Calculated properties

cesium potassium cadmium chloride CsK2Cd2Cl7 in I4/mmm by r2SCAN+rVV10 shifted to the HSE06 gap => refractive index n (λ → ∞) 1.71, ion-clamped dielectric constant 2.92, n(589 nm) 1.74, zero-frequency electronic birefringence Δn(0) 0.003, birefringence at 589 nm 0.003, Abbe coefficient 36
CF4 in C2/c by r2SCAN+rVV10 shifted to the HSE06 gap => refractive index n (λ → ∞) 1.34, ion-clamped dielectric constant 1.79, n(589 nm) 1.34, zero-frequency electronic birefringence Δn(0) 0.001, birefringence at 589 nm 0.001, Abbe coefficient 170
yttrium copper tin telluride YCuSnTe3 in Pnma by r2SCAN+rVV10 shifted to the HSE06 gap => refractive index n (λ → ∞) 3.70, ion-clamped dielectric constant 13.7, n(589 nm) 5.12, zero-frequency electronic birefringence Δn(0) 0.128, birefringence at 589 nm 0.144, threshold energy for direct absorption of 1 per micrometer 1.81 eV
TlCaBrCl2 in Cmcm by r2SCAN+rVV10 shifted to the HSE06 gap => refractive index n (λ → ∞) 1.92, ion-clamped dielectric constant 3.69, n(589 nm) 1.97, zero-frequency electronic birefringence Δn(0) 0.036, birefringence at 589 nm 0.045, Abbe coefficient 26
AlNS2Cl6 in P21/m by r2SCAN+rVV10 shifted to the HSE06 gap => refractive index n (λ → ∞) 1.93, ion-clamped dielectric constant 3.71, n(589 nm) 2.07, zero-frequency electronic birefringence Δn(0) 0.267, birefringence at 589 nm 0.407, Abbe coefficient 5.5
barium iron plutonium oxide BaFePuO6 in P-31c by r2SCAN+U shifted to the HSE06 gap => refractive index n (λ → ∞) 2.17, ion-clamped dielectric constant 4.72, n(589 nm) 2.33, zero-frequency electronic birefringence Δn(0) 0.196, birefringence at 589 nm 0.280, Abbe coefficient 6.3
thallium lead iodide TlPbI3 in Cmcm by r2SCAN+rVV10 shifted to the HSE06 gap => refractive index n (λ → ∞) 2.49, ion-clamped dielectric constant 6.22, n(589 nm) 2.71, zero-frequency electronic birefringence Δn(0) 0.083, birefringence at 589 nm 0.107, Abbe coefficient 8.4
SmCu3Fe4O12 in Im-3 by r2SCAN+U shifted to the HSE06 gap (remark: 4f levels left out) => refractive index n (λ → ∞) 2.81, ion-clamped dielectric constant 7.88, n(589 nm) 3.92, threshold energy for direct absorption of 1 per micrometer 2.09 eV, theoretical onset energy in excess of the band gap Eg 0.00 eV, threshold energy for direct absorption of 10 per micrometer 2.23 eV
AgGeO3 in Pmma by r2SCAN+rVV10 shifted to the HSE06 gap => refractive index n (λ → ∞) 2.35, ion-clamped dielectric constant 5.53, n(589 nm) 3.37, zero-frequency electronic birefringence Δn(0) 0.796, birefringence at 589 nm 2.472, threshold energy for direct absorption of 1 per micrometer 2.27 eV
lutetium vanadium oxide LuVO4 in P4/nbm by r2SCAN shifted to the HSE06 gap => refractive index n (λ → ∞) 2.26, ion-clamped dielectric constant 5.12, n(589 nm) 2.34, zero-frequency electronic birefringence Δn(0) 0.168, birefringence at 589 nm 0.187, Abbe coefficient 21
KTmSnCl6 in P312 by r2SCAN+rVV10 shifted to the HSE06 gap => refractive index n (λ → ∞) 1.81, ion-clamped dielectric constant 3.26, n(589 nm) 1.85, zero-frequency electronic birefringence Δn(0) 0.061, birefringence at 589 nm 0.069, Abbe coefficient 23
TlPbGaS3 in Cmcm by r2SCAN+rVV10 shifted to the HSE06 gap => refractive index n (λ → ∞) 2.80, ion-clamped dielectric constant 7.83, n(589 nm) 3.26, zero-frequency electronic birefringence Δn(0) 0.112, birefringence at 589 nm 0.298, threshold energy for direct absorption of 1 per micrometer 1.97 eV
stannite-type CuZn2InSe4 by r2SCAN shifted to the HSE06 gap => refractive index n (λ → ∞) 2.67, ion-clamped dielectric constant 7.12, n(589 nm) 2.90, zero-frequency electronic birefringence Δn(0) 0.042, birefringence at 589 nm 0.040, threshold energy for direct absorption of 1 per micrometer 1.47 eV
TlNpBr5 in C2/c by r2SCAN+rVV10 shifted to the HSE06 gap => refractive index n (λ → ∞) 2.03, ion-clamped dielectric constant 4.10, n(589 nm) 2.12, zero-frequency electronic birefringence Δn(0) 0.109, birefringence at 589 nm 0.140, threshold energy for direct absorption of 1 per micrometer 2.73 eV
C16H13NO4 in P-1 by r2SCAN+rVV10 shifted to the HSE06 gap => refractive index n (λ → ∞) 1.88, ion-clamped dielectric constant 3.55, n(589 nm) 1.99, zero-frequency electronic birefringence Δn(0) 0.454, birefringence at 589 nm 0.584, Abbe coefficient 8.7
cesium rubidium mercury hydride Cs2RbHgH5 in I4/mcm by r2SCAN shifted to the HSE06 gap => refractive index n (λ → ∞) 1.79, ion-clamped dielectric constant 3.20, n(589 nm) 1.85, zero-frequency electronic birefringence Δn(0) 0.020, birefringence at 589 nm 0.025, Abbe coefficient 19
lithium bismuth phosphide Li6BiP in R-3m by r2SCAN shifted to the HSE06 gap+SOC => refractive index n (λ → ∞) 2.94, ion-clamped dielectric constant 8.66, n(589 nm) 3.44, zero-frequency electronic birefringence Δn(0) 0.010, birefringence at 589 nm 0.010, threshold energy for direct absorption of 1 per micrometer 2.12 eV
manganese chromium vanadium oxide MnCr2VO6 in P1 by r2SCAN+U shifted to the HSE06 gap => refractive index n (λ → ∞) 2.52, ion-clamped dielectric constant 6.34, n(589 nm) 3.13, zero-frequency electronic birefringence Δn(0) 0.169, birefringence at 589 nm 0.351, threshold energy for direct absorption of 1 per micrometer 1.93 eV
KTbSnCl6 in P-31c by r2SCAN+rVV10 shifted to the HSE06 gap => refractive index n (λ → ∞) 1.81, ion-clamped dielectric constant 3.27, n(589 nm) 1.86, zero-frequency electronic birefringence Δn(0) 0.063, birefringence at 589 nm 0.073, Abbe coefficient 23
C10H6Te2 in P-1 by r2SCAN+rVV10 shifted to the HSE06 gap => refractive index n (λ → ∞) 2.22, ion-clamped dielectric constant 4.92, n(589 nm) 2.42, zero-frequency electronic birefringence Δn(0) 0.734, birefringence at 589 nm 0.983, threshold energy for direct absorption of 1 per micrometer 2.77 eV
Tl4OsO5 in I4 by r2SCAN+rVV10 shifted to the HSE06 gap => refractive index n (λ → ∞) 2.99, ion-clamped dielectric constant 8.92, n(589 nm) 2.09, zero-frequency electronic birefringence Δn(0) 0.537, birefringence at 589 nm 0.638, threshold energy for direct absorption of 1 per micrometer 1.44 eV
cobalt manganese oxide CoMnO4 in C2/c by r2SCAN+U shifted to the HSE06 gap => refractive index n (λ → ∞) 2.64, ion-clamped dielectric constant 6.97, n(589 nm) 2.90, zero-frequency electronic birefringence Δn(0) 0.104, birefringence at 589 nm 0.145, threshold energy for direct absorption of 1 per micrometer 2.69 eV
sodium lead scandium fluoride NaPbScF6 in P-31c by r2SCAN shifted to the HSE06 gap => refractive index n (λ → ∞) 1.56, ion-clamped dielectric constant 2.42, n(589 nm) 1.57, zero-frequency electronic birefringence Δn(0) 0.006, birefringence at 589 nm 0.006, Abbe coefficient 48
C13H20BrNO4 in P-1 by r2SCAN+rVV10 shifted to the HSE06 gap => refractive index n (λ → ∞) 1.64, ion-clamped dielectric constant 2.69, n(589 nm) 1.66, zero-frequency electronic birefringence Δn(0) 0.158, birefringence at 589 nm 0.172, Abbe coefficient 45
manganese chromium tungsten oxide MnCrWO6 in P-1 by r2SCAN+U shifted to the HSE06 gap => refractive index n (λ → ∞) 2.46, ion-clamped dielectric constant 6.06, n(589 nm) 2.73, zero-frequency electronic birefringence Δn(0) 0.262, birefringence at 589 nm 0.489, threshold energy for direct absorption of 1 per micrometer 2.38 eV
Ag(HF2)F2 in Cmcm by r2SCAN+rVV10 shifted to the HSE06 gap => refractive index n (λ → ∞) 1.76, ion-clamped dielectric constant 3.11, n(589 nm) 1.84, zero-frequency electronic birefringence Δn(0) 0.509, birefringence at 589 nm 0.577, Abbe coefficient 12
Cs2CeI2Br4 in I4/mmm by r2SCAN shifted to the HSE06 gap+SOC => refractive index n (λ → ∞) 1.96, ion-clamped dielectric constant 3.83, n(589 nm) 2.16, zero-frequency electronic birefringence Δn(0) 0.100, birefringence at 589 nm 0.217, threshold energy for direct absorption of 1 per micrometer 2.24 eV
RbSrBeCl5 in C2/c by r2SCAN+rVV10 shifted to the HSE06 gap => refractive index n (λ → ∞) 1.60, ion-clamped dielectric constant 2.57, n(589 nm) 1.62, zero-frequency electronic birefringence Δn(0) 0.018, birefringence at 589 nm 0.019, Abbe coefficient 51
αII-VO(PO4) by r2SCAN+rVV10 shifted to the HSE06 gap => refractive index n (λ → ∞) 2.04, ion-clamped dielectric constant 4.18, n(589 nm) 2.13, zero-frequency electronic birefringence Δn(0) 0.057, birefringence at 589 nm 0.111, Abbe coefficient 15
KCuTcCl6 in P-31c by r2SCAN+rVV10 shifted to the HSE06 gap => refractive index n (λ → ∞) 2.22, ion-clamped dielectric constant 4.92, n(589 nm) 1.40, zero-frequency electronic birefringence Δn(0) 0.645, birefringence at 589 nm 0.896, threshold energy for direct absorption of 1 per micrometer 1.33 eV
sodium indium rhodium oxide Na4InRh3O8 in R-3m by r2SCAN shifted to the HSE06 gap => refractive index n (λ → ∞) 2.17, ion-clamped dielectric constant 4.72, n(589 nm) 2.26, zero-frequency electronic birefringence Δn(0) 0.252, birefringence at 589 nm 0.294, Abbe coefficient 17
cesium lithium silver fluoride Cs2LiAgF6 in P-3m1 by r2SCAN shifted to the HSE06 gap => refractive index n (λ → ∞) 1.64, ion-clamped dielectric constant 2.69, n(589 nm) 1.68, zero-frequency electronic birefringence Δn(0) 0.077, birefringence at 589 nm 0.094, Abbe coefficient 18